Calculated properties

| crystal | system | functional | remark | result |
|---|---|---|---|---|
| c-[CH(SiH3)CHCHCHCH] adsorbed on Mo5Si3(110) with Si termination | - | detailed balance with unit sticking on optB88-vdW//rev-vdW-DF2 | the same calculation in rev-vdW-DF2 missed its lab check on binding energies; some starts fell apart, so it may be short-lived | common logarithm of the desorption rate coefficient k_des in s⁻¹ at 200 °C 2.1; common logarithm of the desorption rate coefficient k_des in s⁻¹ at 300 °C 5.2; common logarithm of the desorption rate coefficient k_des in s⁻¹ at 400 °C 7.3 |
| c-C(CH2)CHCHCHCH/Ir(100) | - | detailed balance with unit sticking on optB88-vdW//rev-vdW-DF2 | the same calculation in rev-vdW-DF2 missed its lab check on binding energies | common logarithm of the desorption rate coefficient k_des in s⁻¹ at 200 °C -24.7; common logarithm of the desorption rate coefficient k_des in s⁻¹ at 300 °C -17.1; common logarithm of the desorption rate coefficient k_des in s⁻¹ at 400 °C -11.8 |
| C2H6 on Al-terminated Ni2Al3(10-11) | - | detailed balance with unit sticking on optB88-vdW//rev-vdW-DF2 | the same calculation in rev-vdW-DF2 missed its lab check on binding energies | common logarithm of the desorption rate coefficient k_des in s⁻¹ at 200 °C 11.1; common logarithm of the desorption rate coefficient k_des in s⁻¹ at 300 °C 11.4; common logarithm of the desorption rate coefficient k_des in s⁻¹ at 400 °C 11.6 |
| CH4/Rh(100) adsorption system | - | detailed balance with unit sticking on r²SCAN+rVV10//rev-vdW-DF2 | the same calculation in rev-vdW-DF2 missed its lab check on binding energies | common logarithm of the desorption rate coefficient k_des in s⁻¹ at 200 °C 10.3; common logarithm of the desorption rate coefficient k_des in s⁻¹ at 300 °C 10.5; common logarithm of the desorption rate coefficient k_des in s⁻¹ at 400 °C 10.7 |
| MoO2I/Mo(111) adsorption system | - | detailed balance with unit sticking on r²SCAN+rVV10//rev-vdW-DF2 | the same calculation in rev-vdW-DF2 missed its lab check on binding energies; a pose with a barely broken bond is lower; some starts fell apart, so it may be short-lived | common logarithm of the desorption rate coefficient k_des in s⁻¹ at 200 °C -61.1; common logarithm of the desorption rate coefficient k_des in s⁻¹ at 300 °C -47.1; common logarithm of the desorption rate coefficient k_des in s⁻¹ at 400 °C -37.3 |
| Al(N(CH3)2)2(dmap) adsorbed on Al-terminated NiAl(100) | dmap: 1-dimethylamino-2-propoxide | detailed balance with unit sticking on r²SCAN+rVV10//rev-vdW-DF2 | the same calculation in rev-vdW-DF2 missed its lab check on binding energies | common logarithm of the desorption rate coefficient k_des in s⁻¹ at 200 °C -16.4; common logarithm of the desorption rate coefficient k_des in s⁻¹ at 300 °C -10.0; common logarithm of the desorption rate coefficient k_des in s⁻¹ at 400 °C -5.5 |
| CH3CH2CH2CH3 adsorbed on Al/Cu-terminated η2-CuAl(001) (axes b < c < a) | - | detailed balance with unit sticking on rev-vdW-DF2 | this method missed its lab check on binding energies | common logarithm of the desorption rate coefficient k_des in s⁻¹ at 200 °C 11.5; common logarithm of the desorption rate coefficient k_des in s⁻¹ at 300 °C 12.1; common logarithm of the desorption rate coefficient k_des in s⁻¹ at 400 °C 12.5 |
| NH3 adsorbed on the Al/Cu-terminated (101) surface of θ-CuAl2 | - | detailed balance with unit sticking on RPBE//rev-vdW-DF2 | the same calculation in rev-vdW-DF2 missed its lab check on binding energies | common logarithm of the desorption rate coefficient k_des in s⁻¹ at 200 °C 11.1; common logarithm of the desorption rate coefficient k_des in s⁻¹ at 300 °C 11.8; common logarithm of the desorption rate coefficient k_des in s⁻¹ at 400 °C 12.3 |
| MoOI3 on (110)-oriented tetragonal MoSi2 with a mixed Mo/Si terminating layer | - | detailed balance with unit sticking on rev-vdW-DF2 | this method missed its lab check on binding energies | common logarithm of the desorption rate coefficient k_des in s⁻¹ at 200 °C -38.3; common logarithm of the desorption rate coefficient k_des in s⁻¹ at 300 °C -28.2; common logarithm of the desorption rate coefficient k_des in s⁻¹ at 400 °C -21.2 |
| Al(iPr-amd)Cl2 on the Al/Co-terminated CoAl(110) surface | iPr-amd: N,N'-diisopropylacetamidinate | detailed balance with unit sticking on r²SCAN+rVV10//rev-vdW-DF2 | the same calculation in rev-vdW-DF2 missed its lab check on binding energies; the program warned about an electronic state; the slab's lower magnetic state isn't used | common logarithm of the desorption rate coefficient k_des in s⁻¹ at 200 °C -0.4 |
| SiH3N(CH3)2 on the Ni/Si-terminated NiSi(010) surface (b < a < c setting) | - | detailed balance with unit sticking on optB88-vdW//rev-vdW-DF2 | the same calculation in rev-vdW-DF2 missed its lab check on binding energies; some starts fell apart, so it may be short-lived | common logarithm of the desorption rate coefficient k_des in s⁻¹ at 200 °C 2.8; common logarithm of the desorption rate coefficient k_des in s⁻¹ at 300 °C 5.6; common logarithm of the desorption rate coefficient k_des in s⁻¹ at 400 °C 7.6 |
| ZrCl3 on the Al-terminated (110) surface of D0₂₃ ZrAl3 | - | detailed balance with unit sticking on rev-vdW-DF2 | this method missed its lab check on binding energies | common logarithm of the desorption rate coefficient k_des in s⁻¹ at 200 °C -12.9; common logarithm of the desorption rate coefficient k_des in s⁻¹ at 300 °C -7.6; common logarithm of the desorption rate coefficient k_des in s⁻¹ at 400 °C -3.9 |